HSE06 predicts that a Ta_Zr-N_O pair in monoclinic zirconium oxide (charge +1, spin 1/2, on the O site with 3 Zr at a mean 2.09 Å, about C1 symmetry, nucleus: Zr with 6 O at 2.03 to 2.26 Å and 1 N at 2.25 Å, 2.25 Å from the atom with the most spin) (remark: not checked against measurements; this charge is never the stable one) has a CQ(⁹¹Zr) of -25.7 MHz and a quadrupolar asymmetry parameter ηQ of 0.69. DD-PBE0 on HSE06 geometries predicts that a La_Hf-Ga_Hf pair in HfZrO4 (hafnium zirconate) (Pc) (polar orthorhombic phase, Hf and Zr in alternate (001) planes, charge -1, spin 1/2, about C1 symmetry, nucleus: Zr with 7 O at 2.05 to 2.32 Å, 2.15 Å from the atom with the most spin) (remark: this charge is never the stable one) has a CQ(⁹¹Zr) of 26.5 MHz and a spin density integrated over the atom's Voronoi cell of 0.006 electrons.